First-principles data

DFT (PBEsol) gives CdCoOS (P4/nmm) an enthalpy of formation of -0.5 eV per atom.
TM predicts that TaNbSn4 (I422) (remark: doubtful: it includes the strain energy of another functional's geometry) has an enthalpy of formation of -0.2 eV per atom.
r2SCAN+SOC gives Ti3VMoC5 (Cm) (remark: doubtful: it includes the strain energy of another functional's geometry) an enthalpy of formation of -0.8 eV per atom.
DFT (r2SCAN) gives ZrB12 (Fm-3m) an enthalpy of formation of -0.2 eV per atom.
SevenNet-l3i5 (machine-learned potential) predicts that Mn5S6 (P-31c) (remark: not the ground state) has an enthalpy of formation of -0.6 eV per atom.
DFT (r2SCAN) predicts that Ru3Co2Si5 (R-3m) has an enthalpy of formation of -0.4 eV per atom.
GAM predicts that Lu4FeZn3 (P4/mmm) has an enthalpy of formation of 0.0 eV per atom.
DFT (r2SCAN) predicts that H4CoNBr3 (P63) has an enthalpy of formation of -0.7 eV per atom.
GAM gives Li2HAsS4 (P1) an enthalpy of formation of -0.5 eV per atom.
r2SCAN+D3(BJ) predicts that Ni2TeSe3 (R-3m) has an enthalpy of formation of -0.3 eV per atom.
rev-vdW-DF2 predicts that V2MoS4Se2 (P-6m2) has an enthalpy of formation of -0.9 eV per atom.
r2SCAN+SOC predicts that Zr4TaC5 (I4/m) has an enthalpy of formation of -1.0 eV per atom.
PET-OMat-S (machine-learned potential) gives Pd4In (Imma) an enthalpy of formation of -0.3 eV per atom.
WC gives V6C3P (R3) (remark: doubtful: it includes the strain energy of another functional's geometry) an enthalpy of formation of -0.5 eV per atom.
DFT (r2SCAN) gives MoPdSi (Pnma) an enthalpy of formation of -0.4 eV per atom.
vdW-DF3-opt1 predicts that Ta2SiC (P63/mmc) has an enthalpy of formation of -0.6 eV per atom.
hybrid DFT (HSE06) gives HgZn5Se4Te2 (P31m) an enthalpy of formation of -0.7 eV per atom.
revTPSS gives K5AuCl4 (C2/m) (remark: doubtful: it includes the strain energy of another functional's geometry) an enthalpy of formation of -1.6 eV per atom.
DFT (r2SCAN) gives LaZrNO2 (Pmma) an enthalpy of formation of -3.0 eV per atom.
DFT (LDA) gives TlAgCdS2 (P2/c) (remark: doubtful: it includes the strain energy of another functional's geometry) an enthalpy of formation of -0.3 eV per atom.
PET-OMat-S (machine-learned potential) predicts that KAgH3 (I4/mmm) has an enthalpy of formation of 0.0 eV per atom.
DFT (PBEsol) predicts that MgTa2Pt4Zn (R-3m) has an enthalpy of formation of -0.5 eV per atom.
SevenNet-l3i5 (machine-learned potential) predicts that Cs3NaSe4 (Immm) has an enthalpy of formation of -0.9 eV per atom.
DFT (PBEsol) gives CuAl4MnSe8 (R3m) an enthalpy of formation of -0.7 eV per atom.
MACE-MPA-0 (machine-learned potential) gives Np3Te4 (I-43d) an enthalpy of formation of -0.7 eV per atom.
DFT (r2SCAN) predicts that WCo2 (Fd-3m) has an enthalpy of formation of 0.1 eV per atom.
DFT (r2SCAN) predicts that Al4SbAs3 (Amm2) has an enthalpy of formation of -0.5 eV per atom.
AM05 gives In4Sn4SbAs3 (P-43m) an enthalpy of formation of 0.2 eV per atom.
DFT (PBEsol) predicts that NaCl-type ZrS has an enthalpy of formation of -1.5 eV per atom.
hybrid DFT (HSE06) predicts that GdCo2Ge2 (I4/mmm) (remark: doubtful: it includes the strain energy of another functional's geometry) has an enthalpy of formation of -0.4 eV per atom.
OFR2 gives La4Al3Cd (C2/m) (remark: doubtful: it includes the strain energy of another functional's geometry) an enthalpy of formation of -0.4 eV per atom.
DFT (r2SCAN) gives RuPd3Ir2Si3 (Amm2) an enthalpy of formation of -0.5 eV per atom.